First-principles data

We ran HSE06 ΔSCF on r2SCAN geometries on an O atom (of a hydroxyl; neighbours Zn at 2.06 Å (which has 4 O), In at 2.21 Å (5 O), In at 2.46 Å (6 O); H at 0.972 Å; 0.97 Å from the defect) at an O vacancy holding two H (charge +2; as one H on metal and a hydroxyl; the missing O was bonded to 3 In; nearest metals In at 2.0 Å, In at 2.1 Å, In at 2.3 Å, Zn at 3.4 Å and In at 3.6 Å) in amorphous In-Zn mixed oxide with a molar In-to-Zn ratio of 5:1 (remark: a learned potential made the glass; without the cell's charged background, about 0.2 eV higher per unit of positive charge) and found that its E_B(O 1s) − ⟨E_B(O 1s, defect-free film)⟩ is 1.83 eV. We ran r2SCAN on HSE06 geometries on Pd on Ga's site in zinc-blende GaP (F-43m) (charge 0, spin 3/2, about Td symmetry, nucleus: Ga with 4 P at 2.36 Å, 5.45 Å from the atom with the most spin, mean of 6 alike) (remark: the ground state is unsure; the isotropic part lacks core polarization; in a test radical the isotropic part was over 25% off the all-electron value) and found that its Fermi contact term for ⁶⁹Ga is 0.30 MHz and its ⁶⁹Ga anisotropic hyperfine parameter b (A∥ = a + 2b) is 0.09 MHz. We ran HSE06 on Hf0.25Zr0.75O2 (polar orthorhombic Pca2₁) doped with Ga on 12.5% of the cation sublattice and charge-balanced by vacancies on 3.12% of O sites (stress-free, one quasi-random Zr21Hf7Ga4O62 cell) (remark: not checked against measurements; the polar phase is strongly distorted; uncertain, as one strain is very soft) and found that its Hill bulk modulus, B_H is 178 GPa and its G_VRH is 78 GPa. We ran HSE06 + transition-state theory with a kT/h prefactor on O-vacancy defect near the interface of an amorphous Hf0.5Zr0.5O2 film on amorphous SiO2 (1.9 Å into the amorphous SiO2 from interface 1, total charge 0, reaction: Si-Si + H2 → Si-H + H-Si) (remark: one path at one site in one model; may include a change elsewhere in the stack; not checked against measurements) and found that its order of magnitude, log10(k/s⁻¹), of the forward rate with zero-point vibrational energy correction at 125 °C is -22.3, its order of magnitude, log10(k/s⁻¹), of the forward rate with zero-point vibrational energy correction at 400 °C is -7.7, its log10 of the ZPE-corrected reverse rate constant in s⁻¹ at 125 °C is -13.2 and its log10 of the ZPE-corrected reverse rate constant in s⁻¹ at 400 °C is -2.3.